DFT results

crystal; symmetry; method; result
CrPd12Zn3; P4/mmm; DFT-r2SCAN; "field gradient Vzz (Cr) 0.78 ×10²¹ V/m²; field gradient's asymmetry (Cr) 0.00; quadrupole coupling size (Cr) 2.84 MHz; highest NQR line (Cr) 1.42 MHz"
KIrIn3; Pm-3m; DFT-r2SCAN; "field gradient Vzz (K) 0.00 ×10²¹ V/m²; field gradient Vzz (Ir) 0.00 ×10²¹ V/m²; field gradient Vzz (In) -39.2 ×10²¹ V/m²; field gradient's asymmetry (In) 0.00; quadrupole coupling size (In) 731 MHz; highest NQR line (In) 122 MHz"
tetragonal Ca-La-Ir compound CaLa2Ir2; #127; DFT-r2SCAN; "field gradient Vzz (Ca) 3.14 ×10²¹ V/m²; field gradient's asymmetry (Ca) 0.00; quadrupole coupling size (Ca) 3.10 MHz; highest NQR line (Ca) 0.664 MHz; field gradient Vzz (La) 7.13 ×10²¹ V/m²; field gradient's asymmetry (La) 0.70"
cubic Re-Fe compound Re3Fe2; #213; DFT-r2SCAN; "field gradient Vzz (Re) 19.3 ×10²¹ V/m²; field gradient's asymmetry (Re) 0.36; quadrupole coupling size (Re) 903 MHz; highest NQR line (Re) 264 MHz; field gradient Vzz (Fe) 1.10 ×10²¹ V/m²; field gradient's asymmetry (Fe) 0.00"